First-principles data

With r2SCAN+SOC, we obtain for a neutral vacant copper site (Va_Cu) (8-fold site) in Cu6LaSi2 in P4/mmm (36-atom supercell, referenced to the pure elements) (remark: doubtful: it includes the strain energy of another functional's geometry) a formation energy of 0.8 eV.

With MACE-MPA-0 (machine-learned potential), we obtain for neutral antisite tellurium on the cadmium sublattice (Te_Cd) in ordered Mg0.4Cd0.4Hg0.2Te in C2 (30-atom supercell, referenced to the pure elements) a formation energy of 2.0 eV.

Calculations on ordered Sn0.5Ge0.5Se0.125S0.125Te0.75 in Pm with DFT-PBEsol yield a formation energy of -0.2 eV/atom.

With r2SCAN+D3(BJ), we obtain for a two-dimensional structure of Y2CI2 in P-3m1 (3L) a theoretical lowest direct band-gap energy E_dir of 1.152 eV.